LDA run on Li5InB4 in P2/m finished: repulsive spin-fluctuation interaction strength μs = 0.11